DFT results

r2SCAN+U run on Cs4UGe8O20 in P21/c finished: mean net atomic charge of Cs from Bader analysis = 0.90 e, mean net atomic charge of U from Bader analysis = 2.71 e, mean net atomic charge of Ge from Bader analysis = 2.48 e, mean net atomic charge of O from Bader analysis = -1.31 e
r2SCAN+rVV10 run on AgCl6InTl in C2 finished: magnitude of m_s(Ag) with SOC = 0.36 μ_B
DFT-r2SCAN run on GeIrPt in F-43m finished: N(E_F) = 0.30 per eV per atom
DFT-r2SCAN run on Ca2Pt2Ga3Ge in Cm finished: Ca 3d partial density of states at the Fermi level per eV per Ca atom = 0.30, Pt 5d partial density of states at the Fermi level per eV per Pt atom = 0.21, Ga 4s partial density of states at the Fermi level per eV per Ga atom = 0.048, Ga 4p partial density of states at the Fermi level per eV per Ga atom = 0.34, Ge 4s partial density of states at the Fermi level per eV per Ge atom = 0.040, Ge 4p partial density of states at the Fermi level per eV per Ge atom = 0.32
r2SCAN + spin-orbit coupling run on Cu2NiRh in P4mm finished: magnetocrystalline anisotropy constant = 1.86 MJ/m³, MAE = 0.28 meV per magnetic atom, μ₀H_K = 13 T, magnetic hardness parameter = 4.14, theoretical (BH)_max = 27 kJ/m³, magnetization due to electron spin = 0.37 T
DFT-r2SCAN run on FrLa(CO3)2 in C2/c finished: theoretical E_g = 4.76 eV
r2SCAN+rVV10 run on CaCl5CsRb2 in Immm finished: m*_h,b = 0.92 m₀, hole effective mass along [100] = 43 m₀
DFT-r2SCAN run on La2P3Rh4Zn in P-4m2 finished: volume-normalized absorption cross section of a small nanosphere in water (400–700 nm) = 15 μm²/μm³, volume-normalized absorption cross section of a small nanosphere in water (700–1350 nm) = 5.7 μm²/μm³
DFT-r2SCAN run on Ga2La6Si in Immm finished: Drude plasma frequency = 1.48 eV, Fermi velocity v_F (rms) = 1.76 ×10⁵ m/s, ρλ = 43.3 ×10⁻¹⁶ Ω m², plasma frequency along the direction where it is lowest = 1.37 eV, maximum plasma frequency = 1.59 eV, resistivity × MFP along the best axis = 38.7 ×10⁻¹⁶ Ω m²
DFT-HSE06 run on lithium potassium sulfate in Pna21 finished: theoretical E_g = 7.35 eV
r2SCAN+rVV10 shifted to the HSE06 gap run on Dy2Na3Se6Sm in C2/m (remark: 4f levels left out) finished: absorption threshold for vertical transitions at α = 1 μm⁻¹ = 3.49 eV, theoretical absorption onset energy minus bandgap = 0.91 eV, absorption threshold for vertical transitions at α = 10 μm⁻¹ = 3.57 eV, 589 nm absorption coefficient due to k-conserving transitions = 0.00 per μm, theoretical maximum power conversion efficiency of a 0.5 μm thick solar cell from direct absorption = 1.0 %
DFT-r2SCAN run on Ca2CuGa6 in P-3m1 finished: 3d-projected electron count per Cu site in the occupied bands = 9.7, centroid of the occupied Cu 3d PDOS (E_F = 0) = -3.34 eV, 4s-projected electron count per Ga site in the occupied bands = 1.2, centroid of the occupied Ga 4s PDOS (E_F = 0) = -6.02 eV, 4p-projected electron count per Ga site in the occupied bands = 2.3, centroid of the occupied Ga 4p PDOS (E_F = 0) = -3.21 eV
DFT-r2SCAN run on CoAl2S4 in Fd-3m finished: B/G ratio = 1.91, P-wave velocity V_P = 7.00 km/s, shear wave velocity = 3.89 km/s, mean sound speed = 4.33 km/s, θ_Debye = 495 K, minimal lattice thermal conductivity (k_min) = 1.2 W/(m K)
DFT-r2SCAN run on BiEu3Hf4O14 in R-3m finished: EFG V_zz (Bi) = -27.7 ×10²¹ V/m², bismuth electric field gradient (EFG) asymmetry parameter = 0.00, modulus of the bismuth nuclear quadrupole coupling e²Qq/h = 282 MHz, highest zero-field quadrupole resonance frequency of the Bi nuclei = 47.1 MHz
DFT-HSE06 run on Cs3HoPr2Se6 in C2/m (remark: 4f levels left out) finished: theoretical smallest direct gap = 2.95 eV
r2SCAN+U+rVV10 run on F3FeO in P-1 finished: first-order pressure coefficient of the electronic gap = 47.3 meV/GPa, theoretical dE_g/d ln V = -0.47 eV, theoretical a_V (lowest direct gap) = -0.50 eV, d(log moment)/d(log volume) = 0.01, bulk modulus B = 9.9 GPa
r2SCAN+U run on IrNpO6Sr in P-31c finished: formation energy = -2.38 eV/atom
r2SCAN+rVV10 run on BrI5NbRb2 in I4mm finished: electron eff. mass (ab plane) = 1.4 m₀, m_e*[001] = 0.84 m₀
r2SCAN+U shifted to the HSE06 gap run on F4Fr2Ni in I4/mmm finished: refractive index n (λ → ∞) = 1.63, electronic part of the relative permittivity (ε_el) = 2.65, real part of the complex refractive index at 589 nm = 1.64, long-wavelength birefringence = 0.001, birefringence Δn at 589 nm = 0.002, constringence = 68
r2SCAN+rVV10 run on C11H12F3NO2 in P21 finished: mean net atomic charge of C from Bader analysis = 0.38 e, mean net atomic charge of H from Bader analysis = 0.14 e, mean net atomic charge of O from Bader analysis = -1.22 e, mean net atomic charge of N from Bader analysis = -1.32 e, mean net atomic charge of F from Bader analysis = -0.67 e
DFT-r2SCAN run on CInV3 in Cmcm finished: V 3d partial density of states at the Fermi level per eV per V atom = 0.50, In 5s partial density of states at the Fermi level per eV per In atom = 0.013, In 5p partial density of states at the Fermi level per eV per In atom = 0.093, C 2p partial density of states at the Fermi level per eV per C atom = 0.025
DFT-r2SCAN run on Au4Sn4Ti3 in I-42m finished: modulus of rigidity = 36.2 GPa, Young's modulus = 97.6 GPa, negative ratio of transverse to axial strain = 0.35, theoretical density = 9.42 g/cc, bulk modulus B = 106 GPa, elastic anisotropy (universal index) = 0.84
r2SCAN+rVV10 run on Cs8Sb2Se in Immm finished: EFG V_zz (Sb) = -5.29 ×10²¹ V/m², antimony electric field gradient (EFG) asymmetry parameter = 0.63, modulus of the antimony nuclear quadrupole coupling e²Qq/h = 69.5 MHz, highest zero-field quadrupole resonance frequency of the Sb nuclei = 19.6 MHz, EFG V_zz (Se) = 6.48 ×10²¹ V/m², selenium electric field gradient (EFG) asymmetry parameter = 0.05
DFT-r2SCAN run on GaLuNi in Pnma finished: reflectance at 450 nm = 47 %, reflectance at 550 nm = 55 %, reflectance at 633 nm = 59 %, reflectance at 650 nm = 59 %
DFT-r2SCAN run on Pd6SbZn5 in Cmmm finished: DOS at the Fermi level (SOC included) = 0.36 per eV per atom
r2SCAN+rVV10 run on CaF8Sb2 in C2/m, Mössbauer signal from 121Sb nuclei finished: antimony isomer shift referenced to InSb = -6.86 mm/s, Sb quadrupole coupling constant = 14.25 mm/s, EFG V_zz (Sb) = -32.5 ×10²¹ V/m², antimony electric field gradient (EFG) asymmetry parameter = 0.25
DFT-r2SCAN run on PdPtAuAl in P4mm finished: imaginary dielectric function ε_2 (interband only) at 0.5 eV = 28, imaginary dielectric function ε_2 (interband only) at 0.75 eV = 28, imaginary dielectric function ε_2 (interband only) at 1 eV = 26, imaginary dielectric function ε_2 (interband only) at 1.25 eV = 23, imaginary dielectric function ε_2 (interband only) at 1.5 eV = 16, imaginary dielectric function ε_2 (interband only) at 2 eV = 12
DFT-r2SCAN run on Ti2TaB4 in Immm finished: formation energy = -0.95 eV/atom
DFT-r2SCAN run on Ba3Ga4Zn4 in Immm finished: reflection dip wavelength λ_dip = 480 nm, reflectance R(λ_dip) = 45 %
DFT-r2SCAN run on AlMgSr3 in Cmcm finished: reflectance at 450 nm = 56 %, reflectance at 550 nm = 52 %, reflectance at 633 nm = 58 %, reflectance at 650 nm = 62 %
r2SCAN+rVV10 run on cesium tetrathiomolybdate in Pnma finished: conduction-band effective mass along b = 1.2 m₀, effective electron mass in the a direction = 1.7 m₀, m_e*[001] = 2.2 m₀
r2SCAN+U run on Rb3V3O8 in P-3m1 finished: bulk elastic modulus = 61 GPa